Calculated properties

| crystal | system | method | remark | result |
|---|---|---|---|---|
| the gas-phase protolysis ReCl5 + N2H4 → Re(NH2NH)Cl4 + HCl | - | ωB97M-V//ωB97X-D3(BJ) | this method missed its lab check on transition metals' reaction enthalpies; strong spin-orbit coupling is left out | H(products) − H(reactants) at 298 K -74.6 kJ mol⁻¹; reaction Gibbs free energy (T = 100 °C, p = 1 bar) -72.8 kJ mol⁻¹; reaction Gibbs free energy (T = 200 °C, p = 1 bar) -72.5 kJ mol⁻¹; reaction Gibbs free energy (T = 300 °C, p = 1 bar) -72.4 kJ mol⁻¹; reaction Gibbs free energy (T = 400 °C, p = 1 bar) -72.5 kJ mol⁻¹ |
| gas-phase abstraction Ru(acac)3 + H → Ru(CH3C(O)CHC(CH2)O)(acac)2 + H2 | acac: acetylacetonate | PW6B95-D3(BJ)//ωB97X-D3(BJ) | the same calculation in ωB97M-V missed its lab check on transition metals' reaction enthalpies | H(products) − H(reactants) at 298 K -51.9 kJ mol⁻¹ |
| homogeneous gas-phase protolytic reaction between WCl<sub>4</sub>I and HI producing WCl<sub>3</sub>I<sub>2</sub> and HCl | - | r²SCAN-D4//ωB97X-D3(BJ) | the same calculation in ωB97M-V missed its lab check on transition metals' reaction enthalpies; strong spin-orbit coupling is left out | H(products) − H(reactants) at 298 K 5.7 kJ mol⁻¹ |
| ligand-exchange pathway from Ta(CH<sub>3</sub>)<sub>2</sub>I<sub>3</sub> + Al(CH<sub>3</sub>)<sub>3</sub> to Ta(CH<sub>3</sub>)<sub>3</sub>I<sub>2</sub> + Al(CH<sub>3</sub>)<sub>2</sub>I in the gas phase | - | ωB97M-V//ωB97X-D3(BJ) | not checked against measurements | H(products) − H(reactants) at 298 K -23.7 kJ mol⁻¹; reaction Gibbs free energy (T = 100 °C, p = 1 bar) -26.4 kJ mol⁻¹; reaction Gibbs free energy (T = 200 °C, p = 1 bar) -27.4 kJ mol⁻¹; reaction Gibbs free energy (T = 300 °C, p = 1 bar) -28.4 kJ mol⁻¹; reaction Gibbs free energy (T = 400 °C, p = 1 bar) -29.5 kJ mol⁻¹ |
| gas-phase addition MoO<sub>2</sub>(C5H7O2)2 + NH<sub>3</sub> → Mo(NH<sub>2</sub>O)(C5H7O2)2(OH) | acac: acetylacetonate | PBE0-D3(BJ)//ωB97X-D3(BJ) | not checked against measurements | H(products) − H(reactants) at 298 K 156.0 kJ mol⁻¹ |
| the gas-phase protolysis Ga(CH3)2F + HF → Ga(CH3)F2 + CH4 | - | PBE0-D3(BJ)//ωB97X-D3(BJ) | - | H(products) − H(reactants) at 298 K -95.1 kJ mol⁻¹ |
| the gas-phase ligand exchange TaI5 + BCl3 → TaClI4 + BCl2I | - | r²SCAN-D4//ωB97X-D3(BJ) | not checked against measurements | H(products) − H(reactants) at 298 K 8.1 kJ mol⁻¹ |
| the gas-phase protolysis TaI5 + HBr → TaBrI4 + HI | - | PBE0-D3(BJ)//ωB97X-D3(BJ) | the same calculation in ωB97M-V missed its lab check on transition metals' reaction enthalpies | H(products) − H(reactants) at 298 K -11.0 kJ mol⁻¹ |
| gas-phase oxygen atom transfer reaction IrCl₃ + N₂O → IrOCl₃ + N₂ | - | CCSD(T)//ωB97X-D3(BJ) | the same calculation in ωB97M-V missed its lab check on transition metals' reaction enthalpies; strong spin-orbit coupling is left out | H(products) − H(reactants) at 298 K -235.0 kJ mol⁻¹ |
| homogeneous gas-phase protolytic reaction between WO(NH<sub>2</sub>)F<sub>3</sub> and NH<sub>3</sub> producing WO(NH<sub>2</sub>)<sub>2</sub>F<sub>2</sub> and HF | - | PBE0-D3(BJ)//ωB97X-D3(BJ) | the same calculation in ωB97M-V missed its lab check on transition metals' reaction enthalpies | H(products) − H(reactants) at 298 K 38.4 kJ mol⁻¹ |
| ligand-exchange pathway from PtH<sub>2</sub>F<sub>4</sub> + SiH<sub>4</sub> to PtH<sub>3</sub>F<sub>3</sub> + SiH<sub>3</sub>F in the gas phase | - | PBE0-D3(BJ)//ωB97X-D3(BJ) | not checked against measurements; a species has a lower, rearranged form; strong spin-orbit coupling is left out | H(products) − H(reactants) at 298 K 104.8 kJ mol⁻¹ |
| protolysis reaction ZrCl<sub>4</sub>(g) + HN(CH<sub>3</sub>)<sub>2</sub>(g) → Zr(N(CH<sub>3</sub>)<sub>2</sub>)Cl<sub>3</sub>(g) + HCl(g) | - | ωB97M-V//ωB97X-D3(BJ) | this method missed its lab check on transition metals' reaction enthalpies | H(products) − H(reactants) at 298 K 56.8 kJ mol⁻¹; reaction Gibbs free energy (T = 100 °C, p = 1 bar) 58.8 kJ mol⁻¹; reaction Gibbs free energy (T = 200 °C, p = 1 bar) 59.6 kJ mol⁻¹; reaction Gibbs free energy (T = 300 °C, p = 1 bar) 60.3 kJ mol⁻¹; reaction Gibbs free energy (T = 400 °C, p = 1 bar) 61.0 kJ mol⁻¹ |
| oxidative-addition channel of the gas-phase Ir(acac)(CO)<sub>2</sub> + NH<sub>3</sub> reaction leading to IrH(acac)(NH<sub>2</sub>)(CO)<sub>2</sub> | acac: acetylacetonate | r²SCAN-D4//ωB97X-D3(BJ) | the same calculation in ωB97M-V missed its lab check on transition metals' reaction enthalpies | H(products) − H(reactants) at 298 K 44.6 kJ mol⁻¹ |
| ReCl<sub>5</sub> + SiHCl<sub>3</sub> → Re(SiCl<sub>3</sub>)Cl<sub>4</sub> + HCl (silylation, gas phase) | - | PBE0-D3(BJ)//ωB97X-D3(BJ) | not checked against measurements; strong spin-orbit coupling is left out; an atom bridges the metal and another atom in the product | H(products) − H(reactants) at 298 K 42.1 kJ mol⁻¹ |
| abstraction In(CH<sub>3</sub>)<sub>3</sub>(g) + NH<sub>2</sub>(g) → In(CH<sub>2</sub>)(CH<sub>3</sub>)<sub>2</sub>(g) + NH<sub>3</sub>(g) | - | CCSD(T)//ωB97X-D3(BJ) | - | H(products) − H(reactants) at 298 K -29.2 kJ mol⁻¹ |
| ligand-exchange pathway from TaH<sub>2</sub>Cl<sub>3</sub> + BH<sub>3</sub> to TaH<sub>3</sub>Cl<sub>2</sub> + BH<sub>2</sub>Cl in the gas phase | - | ωB97M-V//ωB97X-D3(BJ) | not checked against measurements | H(products) − H(reactants) at 298 K 45.6 kJ mol⁻¹; reaction Gibbs free energy (T = 100 °C, p = 1 bar) 37.3 kJ mol⁻¹; reaction Gibbs free energy (T = 200 °C, p = 1 bar) 34.8 kJ mol⁻¹; reaction Gibbs free energy (T = 300 °C, p = 1 bar) 32.4 kJ mol⁻¹; reaction Gibbs free energy (T = 400 °C, p = 1 bar) 29.9 kJ mol⁻¹ |
| the gas-phase protolysis TiH2Cl2 + H2 → TiH3Cl + HCl | - | CCSD(T)//ωB97X-D3(BJ) | the same calculation in ωB97M-V missed its lab check on transition metals' reaction enthalpies | H(products) − H(reactants) at 298 K 203.2 kJ mol⁻¹ |
| homogeneous gas-phase ligand metathesis IrH(CO)<sub>4</sub> + SiH<sub>3</sub>N(CH<sub>3</sub>)<sub>2</sub> → Ir(N(CH<sub>3</sub>)<sub>2</sub>)(CO)<sub>4</sub> + SiH<sub>4</sub> | - | ωB97M-V//ωB97X-D3(BJ) | not checked against measurements | H(products) − H(reactants) at 298 K 147.3 kJ mol⁻¹; reaction Gibbs free energy (T = 100 °C, p = 1 bar) 160.6 kJ mol⁻¹; reaction Gibbs free energy (T = 200 °C, p = 1 bar) 164.4 kJ mol⁻¹; reaction Gibbs free energy (T = 300 °C, p = 1 bar) 168.3 kJ mol⁻¹; reaction Gibbs free energy (T = 400 °C, p = 1 bar) 172.2 kJ mol⁻¹ |
| the gas-phase ligand exchange WH(O)Cl3 + SiH4 → WH2(O)Cl2 + SiH3Cl | - | PBE0-D3(BJ)//ωB97X-D3(BJ) | not checked against measurements | H(products) − H(reactants) at 298 K -13.4 kJ mol⁻¹ |
| gas-phase ligand transfer BHCl<sub>2</sub> + BH<sub>3</sub> → BH<sub>2</sub>Cl + BH<sub>2</sub>Cl | - | ωB97M-V//ωB97X-D3(BJ) | not checked against measurements | H(products) − H(reactants) at 298 K -9.3 kJ mol⁻¹; reaction Gibbs free energy (T = 100 °C, p = 1 bar) -13.8 kJ mol⁻¹; reaction Gibbs free energy (T = 200 °C, p = 1 bar) -15.0 kJ mol⁻¹; reaction Gibbs free energy (T = 300 °C, p = 1 bar) -16.0 kJ mol⁻¹; reaction Gibbs free energy (T = 400 °C, p = 1 bar) -17.1 kJ mol⁻¹ |
| gas-phase abstraction channel Ni(dmap)2 + CH<sub>3</sub> → Ni(CH<sub>3</sub>N(CH<sub>3</sub>)CH<sub>2</sub>C(CH<sub>3</sub>)O)(dmap) + CH<sub>4</sub> | dmap: 1-dimethylamino-2-propoxide | r²SCAN-D4//ωB97X-D3(BJ) | the same calculation in ωB97M-V missed its lab check on transition metals' reaction enthalpies | H(products) − H(reactants) at 298 K -74.4 kJ mol⁻¹ |
| protolysis reaction RhF<sub>6</sub>(g) + CH<sub>3</sub>C(O)OH(g) → Rh(CH<sub>3</sub>C(O)O)F<sub>5</sub>(g) + HF(g) | - | ωB97M-V//ωB97X-D3(BJ) | this method missed its lab check on transition metals' reaction enthalpies | H(products) − H(reactants) at 298 K -106.9 kJ mol⁻¹; reaction Gibbs free energy (T = 100 °C, p = 1 bar) -104.9 kJ mol⁻¹; reaction Gibbs free energy (T = 200 °C, p = 1 bar) -104.2 kJ mol⁻¹; reaction Gibbs free energy (T = 300 °C, p = 1 bar) -103.7 kJ mol⁻¹; reaction Gibbs free energy (T = 400 °C, p = 1 bar) -103.3 kJ mol⁻¹ |
| homogeneous gas-phase protolytic reaction between SiF<sub>3</sub>OCH<sub>3</sub> and CH<sub>3</sub>OH producing SiF<sub>2</sub>(OCH<sub>3</sub>)<sub>2</sub> and HF | - | PW6B95-D3(BJ)//ωB97X-D3(BJ) | - | H(products) − H(reactants) at 298 K 31.2 kJ mol⁻¹ |
| the gas-phase ligand exchange Ir(acac)3 + AlH3 → IrH(acac)2 + AlH2(acac) | acac: acetylacetonate | PBE0-D3(BJ)//ωB97X-D3(BJ) | not checked against measurements | H(products) − H(reactants) at 298 K -185.2 kJ mol⁻¹ |